1. C<sub>6</sub>H<sub>2</sub>CdN<sub>2</sub>O<sub>4</sub> (#14): r²SCAN+rVV10 shifted to the HSE06 gap long-wavelength refractive index 1.82, ε<sub>∞</sub> 3.31, real part of the complex refractive index at 589 nm 1.87, Δn (long-wavelength limit) 0.239, Δn(589 nm) 0.255, constringence 22
2. CaMg5 (F-43m): r²SCAN enthalpy of formation -0.02 eV per atom
3. Ni<sub>4</sub>Ca<sub>3</sub>Si<sub>2</sub> (#12): r²SCAN elastic stiffness C11 116 GPa, elastic stiffness C12 44.6 GPa, elastic stiffness C13 45.1 GPa, elastic stiffness C22 177 GPa, elastic stiffness C23 62.0 GPa, elastic stiffness C33 129 GPa
4. IrSc<sub>3</sub>Na<sub>3</sub>O<sub>8</sub> (#166): r²SCAN spin contribution to the total magnetic moment with SOC 0.61 μB per formula unit
5. GaCoFe<sub>2</sub>N (#123): r²SCAN volume-specific absorption cross-section σ<sub>abs</sub>/V of a small sphere in H₂O (400–700 nm) 13 μm²/μm³, volume-specific absorption cross-section σ<sub>abs</sub>/V of a small sphere in H₂O (700–1350 nm) 6.2 μm²/μm³
6. Pd<sub>2</sub>ScLa<sub>2</sub> (#127): r²SCAN volume-specific absorption cross-section σ<sub>abs</sub>/V of a small sphere in H₂O (400–700 nm) 19 μm²/μm³, volume-specific absorption cross-section σ<sub>abs</sub>/V of a small sphere in H₂O (700–1350 nm) 5.5 μm²/μm³
7. Y2Ir4ZnGa3 (P-4m2): r²SCAN real dielectric function ε<sub>1</sub>(633 nm) 0.17, optical dielectric constant (imaginary part, 633 nm) 25
8. NaSrBiCl6 (P-31c): r²SCAN+rVV10 V/N 29.1 A^3/atom
9. ZnPtIrSc (#216): r²SCAN interband contribution to ε<sub>2</sub> at 0.5 eV 101, interband contribution to ε<sub>2</sub> at 0.75 eV 73, interband contribution to ε<sub>2</sub> at 1 eV 58, interband contribution to ε<sub>2</sub> at 1.25 eV 42, interband contribution to ε<sub>2</sub> at 1.5 eV 28, interband contribution to ε<sub>2</sub> at 2 eV 15
10. MnAsO<sub>4</sub> (#62): r²SCAN+U electron DOS mass m<sub>de</sub> 2.3 m_e, effective density of states in the conduction band at 300 K 8.5e+19 cm⁻³, energy distance to the next-lowest conduction band with the same spin orientation 0.00 eV, effective hole mass 1.5 m_e, valence band DOS mass 5.3 m_e, effective density of states in the valence band at 300 K 3.1e+20 cm⁻³
11. In<sub>4</sub>Ni<sub>2</sub>Mg<sub>3</sub> (#12): r²SCAN Bader volume averaged over Mg sites 7.9 Å3, Bader volume averaged over Ni sites 18.8 Å3, Bader volume averaged over In sites 29.7 Å3
12. C<sub>7</sub>H<sub>14</sub>INaO<sub>6</sub> (#20): r²SCAN+rVV10 Bader volume averaged over Na sites 8.2 Å3, Bader volume averaged over H sites 5.6 Å3, Bader volume averaged over C sites 6.6 Å3, Bader volume averaged over O sites 15.5 Å3, Bader volume averaged over I sites 53.7 Å3
13. Sr2PtAu3Zn4 (P-4m2): r²SCAN density of states at the Fermi energy including spin-orbit interaction 0.41 per eV per atom
14. C5H6CdCl3N3O2 (C2/c): r²SCAN+rVV10 occupation n_2p per N atom 3.1, band center ε_2p − E<sub>VBM</sub> of occupied N states -6.40 eV, occupation n_1s per H atom 0.6, band center ε_1s − E<sub>VBM</sub> of occupied H states -6.74 eV, occupation n_3p per Cl atom 5.7, band center ε_3p − E<sub>VBM</sub> of occupied Cl states -1.45 eV
15. RhBr<sub>2</sub>Cl (#70): r²SCAN+rVV10 occupation n_4d per Rh atom 7.8, band center ε_4d − E<sub>VBM</sub> of occupied Rh states -2.18 eV, occupation n_4p per Br atom 5.2, band center ε_4p − E<sub>VBM</sub> of occupied Br states -2.72 eV, occupation n_3p per Cl atom 5.3, band center ε_3p − E<sub>VBM</sub> of occupied Cl states -3.23 eV
16. BiAg<sub>5</sub>Te<sub>4</sub> (#59): r²SCAN+rVV10 electron DOS mass m<sub>de</sub> 0.32 m_e, effective density of states in the conduction band at 300 K 4.5e+18 cm⁻³, energy of the next conduction band above the lowest one 0.68 eV, effective hole mass 0.16 m_e, valence band DOS mass 1.0 m_e, effective density of states in the valence band at 300 K 2.5e+19 cm⁻³